DFT results

| Crystal | Space group | Functional | Result |
|---|---|---|---|
| orthorhombic NiCeSi2 | No. 63 | r2SCAN | EFG tensor eigenvalue Vzz for Ni 0.55 ×10²¹ V/m²; asymmetry parameter of the electric field gradient at Ni 0.28; abs(CQ) for Ni 2.17 MHz; highest Ni NQR frequency 1.10 MHz |
| tetragonal In3Zn4Sr2Ge | No. 115 | r2SCAN | EFG tensor eigenvalue Vzz for Sr 1.99 ×10²¹ V/m²; asymmetry parameter of the electric field gradient at Sr 0.68; abs(CQ) for Sr 14.6 MHz; highest Sr NQR frequency 2.35 MHz; EFG tensor eigenvalue Vzz for Ge -8.70 ×10²¹ V/m²; asymmetry parameter of the electric field gradient at Ge 0.00 |
| orthorhombic Ir3LaSi2 | No. 74 | r2SCAN | EFG tensor eigenvalue Vzz for La 15.2 ×10²¹ V/m²; asymmetry parameter of the electric field gradient at La 0.13; abs(CQ) for La 75.5 MHz; highest La NQR frequency 16.2 MHz; EFG tensor eigenvalue Vzz for Si -2.77 ×10²¹ V/m²; asymmetry parameter of the electric field gradient at Si 0.87 |
| Ni3P-type Ta3Ge | - | r2SCAN | EFG tensor eigenvalue Vzz for Ge 6.52 ×10²¹ V/m²; asymmetry parameter of the electric field gradient at Ge 0.24; abs(CQ) for Ge 30.9 MHz; highest Ge NQR frequency 5.12 MHz |
| tetragonal InZrY2C | No. 123 | r2SCAN | EFG tensor eigenvalue Vzz for Y -19.3 ×10²¹ V/m²; asymmetry parameter of the electric field gradient at Y 0.16; EFG tensor eigenvalue Vzz for Zr -29.5 ×10²¹ V/m²; asymmetry parameter of the electric field gradient at Zr 0.00; abs(CQ) for Zr 126 MHz; highest Zr NQR frequency 37.7 MHz |
| Rb4Y3ScS8 | R-3m | r²SCAN+rVV10 | EFG tensor eigenvalue Vzz for Y 2.53 ×10²¹ V/m²; asymmetry parameter of the electric field gradient at Y 0.22; EFG tensor eigenvalue Vzz for Sc 0.52 ×10²¹ V/m²; asymmetry parameter of the electric field gradient at Sc 0.00; abs(CQ) for Sc 2.79 MHz; highest Sc NQR frequency 0.598 MHz |
| triclinic Rb2SbO6H5 | No. 2 | r2SCAN | EFG tensor eigenvalue Vzz for Sb -14.0 ×10²¹ V/m²; asymmetry parameter of the electric field gradient at Sb 0.22; abs(CQ) for Sb 184 MHz; highest Sb NQR frequency 54.6 MHz |
| hexagonal K2Cs4SbAs | No. 187 | r²SCAN+rVV10 | EFG tensor eigenvalue Vzz for Sb 2.59 ×10²¹ V/m²; asymmetry parameter of the electric field gradient at Sb 0.00; abs(CQ) for Sb 34.1 MHz; highest Sb NQR frequency 10.2 MHz; EFG tensor eigenvalue Vzz for As -1.09 ×10²¹ V/m²; asymmetry parameter of the electric field gradient at As 0.00 |
| TiPdCu | Pnma | r2SCAN | EFG tensor eigenvalue Vzz for Ti 1.34 ×10²¹ V/m²; asymmetry parameter of the electric field gradient at Ti 0.94; abs(CQ) for Ti 8.02 MHz; highest Ti NQR frequency 1.56 MHz; EFG tensor eigenvalue Vzz for Pd -6.00 ×10²¹ V/m²; asymmetry parameter of the electric field gradient at Pd 0.33 |
| trigonal V8TaHf3 | No. 156 | r2SCAN | EFG tensor eigenvalue Vzz for Ta -0.91 ×10²¹ V/m²; asymmetry parameter of the electric field gradient at Ta 0.00; abs(CQ) for Ta 69.5 MHz; highest Ta NQR frequency 14.9 MHz |
| orthorhombic CoLaAs2 | No. 65 | r2SCAN | EFG tensor eigenvalue Vzz for Co -3.21 ×10²¹ V/m²; asymmetry parameter of the electric field gradient at Co 0.00; abs(CQ) for Co 32.6 MHz; highest Co NQR frequency 6.99 MHz |
| Sr3Cu2Ga4 | C2/m | r2SCAN | EFG tensor eigenvalue Vzz for Cu 2.07 ×10²¹ V/m²; asymmetry parameter of the electric field gradient at Cu 0.89; abs(CQ) for Cu 11.0 MHz; highest Cu NQR frequency 6.20 MHz |
| NaTl3Be2F8 | P-3m1 | r2SCAN | EFG tensor eigenvalue Vzz for Na -0.186 ×10²¹ V/m²; asymmetry parameter of the electric field gradient at Na 0.00; abs(CQ) for Na 0.468 MHz; highest Na NQR frequency 0.234 MHz; EFG tensor eigenvalue Vzz for Be -0.144 ×10²¹ V/m²; asymmetry parameter of the electric field gradient at Be 0.00 |
| rhombohedral PtTi3C | No. 167 | r2SCAN | EFG tensor eigenvalue Vzz for Ti -8.86 ×10²¹ V/m²; asymmetry parameter of the electric field gradient at Ti 0.15; abs(CQ) for Ti 52.9 MHz; highest Ti NQR frequency 11.3 MHz; EFG tensor eigenvalue Vzz for C 0.23 ×10²¹ V/m²; asymmetry parameter of the electric field gradient at C 0.00 |
| Pd2Pt3Sn2 | C2/m | r2SCAN | EFG tensor eigenvalue Vzz for Pd 5.02 ×10²¹ V/m²; asymmetry parameter of the electric field gradient at Pd 0.17; abs(CQ) for Pd 80.1 MHz; highest Pd NQR frequency 23.9 MHz; EFG tensor eigenvalue Vzz for Sn -8.00 ×10²¹ V/m²; asymmetry parameter of the electric field gradient at Sn 0.14 |
| orthorhombic Zn2Fe3V2 | No. 65 | r2SCAN | EFG tensor eigenvalue Vzz for V 1.11 ×10²¹ V/m²; asymmetry parameter of the electric field gradient at V 0.30; abs(CQ) for V 1.39 MHz; highest V NQR frequency 0.296 MHz; EFG tensor eigenvalue Vzz for Zn 1.84 ×10²¹ V/m²; asymmetry parameter of the electric field gradient at Zn 0.03 |
| Ca2AuAl | Amm2 | r2SCAN | EFG tensor eigenvalue Vzz for Al 1.67 ×10²¹ V/m²; asymmetry parameter of the electric field gradient at Al 0.38; abs(CQ) for Al 5.90 MHz; highest Al NQR frequency 1.72 MHz |
| rhombohedral La2TeI2 | No. 166 | r²SCAN+rVV10 | EFG tensor eigenvalue Vzz for La -0.58 ×10²¹ V/m²; asymmetry parameter of the electric field gradient at La 0.00; abs(CQ) for La 2.87 MHz; highest La NQR frequency 0.615 MHz; EFG tensor eigenvalue Vzz for Te 2.35 ×10²¹ V/m²; asymmetry parameter of the electric field gradient at Te 0.00 |
| Ta4ZnC3 | P63/mmc | r2SCAN | EFG tensor eigenvalue Vzz for Zn -6.73 ×10²¹ V/m²; asymmetry parameter of the electric field gradient at Zn 0.00; abs(CQ) for Zn 19.8 MHz; highest Zn NQR frequency 5.95 MHz |
| GdAg2Zn3 | P6/mmm | r2SCAN | EFG tensor eigenvalue Vzz for Zn -3.08 ×10²¹ V/m²; asymmetry parameter of the electric field gradient at Zn 0.59; abs(CQ) for Zn 9.09 MHz; highest Zn NQR frequency 2.57 MHz |
| rhombohedral PtY8Te4Se3 | No. 166 | r²SCAN+rVV10 | EFG tensor eigenvalue Vzz for Se 3.29 ×10²¹ V/m²; asymmetry parameter of the electric field gradient at Se 0.55 |
| Sr4NCl5 | C2/m | r²SCAN+rVV10 | EFG tensor eigenvalue Vzz for N -0.47 ×10²¹ V/m²; asymmetry parameter of the electric field gradient at N 0.60; abs(CQ) for N 0.234 MHz; highest N NQR frequency 0.211 MHz |
| monoclinic Bi2AuSr4Sb2 | No. 12 | r²SCAN+rVV10 | EFG tensor eigenvalue Vzz for Sr 3.37 ×10²¹ V/m²; asymmetry parameter of the electric field gradient at Sr 0.69; abs(CQ) for Sr 24.8 MHz; highest Sr NQR frequency 3.97 MHz; EFG tensor eigenvalue Vzz for Bi 82.8 ×10²¹ V/m²; asymmetry parameter of the electric field gradient at Bi 0.98 |
| monoclinic CsMo2O11P2 | No. 14 | r²SCAN+U | EFG tensor eigenvalue Vzz for Cs 2.96 ×10²¹ V/m²; asymmetry parameter of the electric field gradient at Cs 0.68; abs(CQ) for Cs 0.246 MHz; highest Cs NQR frequency 0.050 MHz |